Computed values

1. Hf3ZnGa3 in C2/m, monoclinic, (001) surface, 12.3 Å thick layer: r2SCAN+SOC density of states within about 0.2 eV of the Fermi energy 0.525 states/eV per atom
2. Zr3Se4 in C2/m, (110) surface, 10.4 Å film: DFT (r2SCAN) density of states within about 0.2 eV of the Fermi energy 0.485 states/eV per atom
3. TbRu2P2 in I4/mmm, tetragonal: DFT-PBEsol density of states within about 0.2 eV of the Fermi energy 1.332 states/eV per atom, spin polarisation of the electronic states near the Fermi level -70.91 %, largest on-site spin moment 5.847 μB
4. Y2ScZn in P4mm, tetragonal: r2SCAN+SOC density of states within about 0.2 eV of the Fermi energy 1.113 states/eV per atom, average Fermi velocity 2.140 10⁵ m/s
5. YIrGe in Pnma, orthorhombic, (110) surface, 5.4 Å thick layer: DFT (r2SCAN) density of states within about 0.2 eV of the Fermi energy 0.473 states/eV per atom
6. WRu2Ga in P4/mmm, (110) surface, 8.4 Å film: WC density of states within about 0.2 eV of the Fermi energy 0.752 states/eV per atom
7. MgGeSb2 in P3m1, trigonal, (11-20) surface, 6.6 Å thick layer: DFT (r2SCAN) density of states within about 0.2 eV of the Fermi energy 0.779 states/eV per atom
8. TiRuSi in Pnma, orthorhombic, (100) surface, 9.0 Å thick layer: hybrid DFT (HSE06) density of states within about 0.2 eV of the Fermi energy 0.434 states/eV per atom
9. PtPd2Ag6 in C2/m, monoclinic, (100) surface, 12.7 Å thick layer: DFT (r2SCAN) density of states within about 0.2 eV of the Fermi energy 0.295 states/eV per atom
10. TaNbCN in P3m1, trigonal, (11-20) surface, 6.0 Å thick layer: DFT-PBEsol density of states within about 0.2 eV of the Fermi energy 0.664 states/eV per atom
11. La3IrPt2 in C2/m, monoclinic, (100) surface, 6.9 Å thick layer: GAM (remark: doubtful) density of states within about 0.2 eV of the Fermi energy 0.805 states/eV per atom
12. Sc3Sb2S in P-3m1, trigonal: SCAN+rVV10 density of states within about 0.2 eV of the Fermi energy 0.332 states/eV per atom
13. Ta2NbRu in Fm-3m, cubic, (110) surface, 13.5 Å thick layer: DFT-PBEsol density of states within about 0.2 eV of the Fermi energy 0.788 states/eV per atom
14. TiNb2Mo4Al in R-3m, (10-10) surface, 3.9 Å film: DFT (r2SCAN) density of states within about 0.2 eV of the Fermi energy 1.040 states/eV per atom
15. CaPdPtGe2 in P4/nmm, tetragonal, (100) surface, 4.3 Å thick layer: hybrid DFT (HSE06) (remark: doubtful) density of states within about 0.2 eV of the Fermi energy 0.328 states/eV per atom
16. La3FeAl3Si2 in P-62m, hexagonal: hybrid DFT (HSE06) density of states within about 0.2 eV of the Fermi energy 0.381 states/eV per atom